Calculated properties

compound	space group	method	average volume per atom [Å³/atom]
Cd2 In1 Na1 S1 Se3	Cm	DFT (PBEsol)	28
rhodium monophosphide	P6_3/mmc	hybrid DFT (HSE06)	14